r2SCAN run on ThCu5 in F-43m finished: density = 10.17 g/cm^3, E_coh per atom = 4.37 eV per atom, density of states at the Fermi level = 0.505 per eV per atom
HSE06 run on Ga₂₉Ho₁₅Sb in Cm (remark: 4f levels left out) finished: calculated E_gap = 0.00 eV